Simulation summary

formula	symmetry	theory	remark	result
CuNbTe<sub>2</sub>	No. 11	DFT-r2SCAN	-	formation energy -0.40 eV/atom
Co (0001)/Ti-terminated PbTiO<sub>3</sub> (100)	-	r²SCAN+rVV10	this method failed a lab check: a work of adhesion's change between two substrates	work of separation 1.70 J/m²; work of adhesion (at most twice the metal's surface energy) 1.70 J/m²; contact angle 110 degrees
TiNiSn (100)/ThOTe (001) interface	-	r²SCAN+rVV10	-	work of separation 1.77 J/m²; shortest distance across 2.52 Å; interface dipole -0.640 eV
P4/nmm Ba2OTe(001) on P63mc ZnO(10-10)	-	r²SCAN+rVV10 with HSE06 band edges	-	valence offset (film less substrate) 1.36 eV; conduction offset (film less substrate) 1.25 eV
CaLa<sub>5</sub>S<sub>8</sub>	No. 82	DFT-r2SCAN	-	magnetic moment 0.00 μB/atom
Pd<sub>2</sub>Si<sub>2</sub>Sr	No. 139	DFT-r2SCAN	-	volume 18.5 Å³/atom
fergusonite YNbO4	C2/c	an optimally tuned hybrid (PBE-based, with a spin-orbit correction)	-	computed excess of the least direct gap over the band gap, by the optimally tuned hybrid 0.13 eV
RbH (110)/Ca<sub>3</sub>WO<sub>6</sub> (001) heterojunction	-	r²SCAN+rVV10 with HSE06 band edges	-	valence offset (film less substrate) 2.05 eV; conduction offset (film less substrate) 1.33 eV
Tb/InGaP<sub>2</sub> (001) interface	-	r²SCAN with HSE06 band edges	this method failed a lab check: a barrier's change between two contacts on one III–V crystal; this method failed a lab check: a barrier's change between two nitrides or other such compounds on Si or Ge; 4f levels left out	electron barrier 0.698 eV; hole barrier 1.04 eV
AlF<sub>3</sub> (01-12) covered by ThNi<sub>2</sub> (0001)	-	r²SCAN+rVV10 with HSE06 band edges	this method failed a lab check: a barrier's change between two metals on one substrate	electron barrier 3.02 eV; hole barrier 7.72 eV
ZrGeO<sub>4</sub> (001)/BaBr<sub>2</sub> (100) interface	-	r²SCAN+rVV10	-	work of separation 0.498 J/m²; shortest distance across 2.74 Å; interface dipole -0.232 eV
a-Al<sub>2</sub>O<sub>3</sub> with a Hf<sub>3</sub>Cd overlayer	-	DFT-r2SCAN	a learned potential made the glass; this method failed a lab check: effective work function on HfO₂	effective work function 3.74 eV
GaAs0.375Sb0.625/In0.6875Ga0.3125As on GaAs0.375Sb0.625(001)	-	HSE06 + spin-orbit coupling	-	electron barrier from the first layer into the second -0.580 eV; hole barrier from the first layer into the second 0.425 eV; computed first layer's gap 0.616 eV; computed second layer's gap 0.461 eV
SrGa<sub>4</sub>O<sub>7</sub> (110) covered by Ta (110), lattice match 2	-	r²SCAN+rVV10 with HSE06 band edges	this method failed a lab check: a barrier's change between two metals on one substrate	electron barrier 0.173 eV; hole barrier 4.20 eV
CaHfO<sub>3</sub>/NaTaO<sub>3</sub> heterostructure on a (001) KTaO<sub>3</sub> substrate	-	a dielectric-dependent hybrid + spin-orbit coupling	-	hole barrier from the first layer into the second -0.242 eV; computed first layer's gap 6.70 eV; computed second layer's gap 4.06 eV
InGaO<sub>3</sub> (10-12)/SnO<sub>2</sub> (110) interface	-	r²SCAN+rVV10	-	work of separation 2.33 J/m²; shortest distance across 2.00 Å; interface dipole 0.639 eV
P63/mmc C(0001) on P212121 BaSiO3(001)	-	r²SCAN+rVV10	this method failed a lab check: work of separation	work of separation 0.352 J/m²
amorphous Y0.6B0.4O1.5 on 4H-SiC	-	dielectric-dependent PBE0	a learned potential made the glass	computed insulator gap 6.82 eV
R-3c LaAlO3(0001) on P42/mnm TiO2(101)	-	r²SCAN+rVV10	-	work of separation 1.91 J/m²; shortest distance across 1.88 Å; interface dipole -1.06 eV
stack of two AsI<sub>3</sub> monolayers	-	r²SCAN+rVV10	this method failed a lab check: normal stiffness	normal stiffness 25.1 GPa/nm
Fm-3m Pb(100) on I4/m Hf5Te4(110)	-	r²SCAN+rVV10	-	work of separation 0.850 J/m²; shortest distance across 3.08 Å; contact potential 0.343 eV
SrO (100)/zinc-blende BN (110) heterojunction, lattice match 2	-	r²SCAN+rVV10 with HSE06 band edges	-	valence offset (film less substrate) 0.882 eV; conduction offset (film less substrate) -0.135 eV
R-3m KLaO2(0001) on P63/mmc WSe2(0001)	-	r²SCAN+rVV10 with HSE06 band edges	-	valence offset (film less substrate) 0.399 eV; conduction offset (film less substrate) 4.11 eV
Ta<sub>3</sub>B<sub>2</sub> (110)/rock-salt NbN (100) interface	-	r²SCAN+rVV10	-	work of separation 3.60 J/m²; shortest distance across 2.11 Å; contact potential 1.75 eV
Nb<sub>2</sub>O<sub>5</sub> (100)/BaAgSb (0001) interface, lattice match 2	-	r²SCAN+rVV10	-	work of separation 0.784 J/m²; shortest distance across 2.68 Å; interface dipole 3.22 eV
Cmcm TiSi2(010) on I4/mmm Ca4Bi2O(001)	-	r²SCAN+rVV10	this method failed a lab check: work of separation	work of separation 1.06 J/m²
Mg (0001)/SrPd<sub>2</sub> (111) interface	-	r²SCAN+rVV10	-	work of separation 1.73 J/m²; shortest distance across 2.70 Å; contact potential 0.996 eV
P4132 Nb3Al2C(100) on R-3c AlF3(01-12)	-	r²SCAN+rVV10	this method failed a lab check: work of separation	work of separation 1.09 J/m²
RbLaS2 (0001) (R-3m)/CuPN2 (110) (I-42d) interface, lattice match 4	-	r²SCAN+rVV10	-	work of separation 0.287 J/m²; shortest distance across 2.86 Å; interface dipole -2.68 eV
I4/mmm K2HgO2(110) on I41/amd TiO2(101), fit 3	-	r²SCAN+rVV10	-	work of separation 0.858 J/m²; shortest distance across 1.89 Å; interface dipole -2.82 eV
RuO<sub>2</sub> (110)/1L HfS<sub>2</sub> contact	-	r²SCAN+rVV10 with HSE06 band edges	this method failed a lab check: a barrier's change between two contacts, against spectra	electron barrier 0.636 eV; hole barrier 1.42 eV
Pnma MoO3(100) on Fm-3m NaH(100)	-	r²SCAN+rVV10	-	work of separation 0.477 J/m²; shortest distance across 2.38 Å; interface dipole 2.42 eV